Ta at the Σ9 (221)[1-10] symmetric tilt grain boundary in fcc Cu, Cu-site substitution, solute areal density 1.3 nm⁻² by r2SCAN + Landauer transport (remark: this method missed its lab check on pure metals' clean boundaries; may not be converged) -> increase in resistance-area product over the clean boundary 0.22 fΩ m², areal resistance 0.470 fΩ m², 1 − T̄ (T̄ = mean electron transmission probability) 34.9 %, Landauer conductance per unit cross-sectional area 0.7419 ×10¹⁵ S/m²
Si<sub>3</sub>N<sub>4</sub> (amorphous, surface NH<sub>2</sub>: 4.3 nm⁻², surface NH: 4.3 nm⁻²), etch step (*N)3Si(NH2) + HF(g) → (*N)3SiF + NH3(g) (HF replacing NH2), at the Si atom initially coordinated to four N atoms at 1.73, 1.73, 1.79 and 1.79 Å, breaking the 1.73 Å bond, 1.16 nm² supercell by r2SCAN+rVV10 (remark: this method missed its lab check on barriers; its edge-sharing tetrahedra may be unusually reactive; one patch of a glass that a learned potential made; one site of one small amorphous model; the surface is metastable, as it has a lower form) -> E<sub>act</sub> (adsorbed reactants → TS) 1.12 eV, transition-state energy relative to the separated reactants 0.11 eV, backward barrier from the surface-bound products 1.69 eV
V<sub>3</sub>Ga<sub>2</sub>N in P4<sub>1</sub>32, no. 213, after r2SCAN structural relaxation by PBEsol + Boltzmann transport with a constant mean free path (remark: not checked against measurements; a lower, magnetic state may exist) -> Δρ<sub>⊥</sub>/ρ<sub>0</sub> (orbital, averaged over three axes, Bλ = 100 T·nm) 4.8 %, Δρ<sub>⊥</sub>/ρ<sub>0</sub> (orbital, averaged over three axes, Bλ = 1000 T·nm) 110 %, orbital LMR at B × MFP = 100 T nm (mean of three axes) 1.8 %, orbital LMR at B × MFP = 1000 T nm (mean of three axes) 23 %
gas-phase abstraction Ti(N(CH3)2)3Cp + H → Ti(CH3NCH2)(N(CH3)2)2Cp + H2 by transition-state theory with Eckart tunneling on ωB97M-V//ωB97X-D3(BJ) (remark: not checked against measurements) -> log10 of the reaction efficiency k/k<sub>coll</sub> at 100 °C in the high-pressure limit -3.9, log10 of the reaction efficiency k/k<sub>coll</sub> at 200 °C in the high-pressure limit -3.6, log10 of the reaction efficiency k/k<sub>coll</sub> at 300 °C in the high-pressure limit -3.4, log10 of the reaction efficiency k/k<sub>coll</sub> at 400 °C in the high-pressure limit -3.2